DFT results

According to DFT (PBEsol), interstitial O at the Σ3 (111)[1-10] symmetric tilt grain boundary in CsCl-type IrAl (one solute atom per 0.62 nm²) (remark: not checked against measurements; the fracture surfaces are metastable) has a Rice-Wang change in the work of separation per solute atom (negative if embrittling) (solute left where the cleavage finds it) of -0.84 eV.
At the r2SCAN meta-GGA level, B on the Si site at the coincidence interface between tetragonal MoSi2(110) and N-terminated TaN(0001) in the WC structure (interfacial solute density of one atom per 0.71 nm², 4:9 surface cells in coincidence at 0.1°, TaN side strained by 2.8% and 2.5%) (remark: this method missed its lab check; an idealized interface, with no sites tried inside the TaN; the host has moments that may be an artifact; the fracture surfaces are metastable) shows a Rice-Wang change in the work of separation per solute atom (negative if embrittling) (solute on the MoSi2 fracture surface) of -0.30 eV and a change in the work of separation per area (solute on the MoSi2 fracture surface) of -0.07 J/m².